Crystal & System & Theory & Remark & Energy of the final state relative to the neutral passivated site alone and a hole at the valence-band edge of Si$_{0.5}$Ge$_{0.5}$ [eV] \\
\hline
SiO$_{2}$/Si$_{0.5}$Ge$_{0.5}$(001) strained to Si & Si dangling bond (backed by two Si and one Ge, a centre of the Pb family) near the interface, 0.9 Å into the Si0.5Ge0.5 from interface 1, total charge +1, reaction: Si-H → bare Si + H in a nearby bond & r2SCAN & one path at one site in one model; the products have a lower arrangement; the same calculation in HSE06 missed its lab check & 2.19 \\